First-principles data

According to ωB97X-D3(BJ), gaseous V(NtBu)H3⁻ (doublet, anion of: (tert-butylimido)trihydridovanadium) has a Hirshfeld charge on the V atom of 0.08 e, a Hirshfeld charge on the tert-butylimido ligand of -0.42 e, a least positive Hirshfeld charge on one lone H on the central V of -0.24 e, a most positive Hirshfeld charge on one lone H on the central V of -0.19 e, a Hirshfeld spin population on the V atom of 1.09 and a Hirshfeld spin population on the tert-butylimido ligand of -0.10.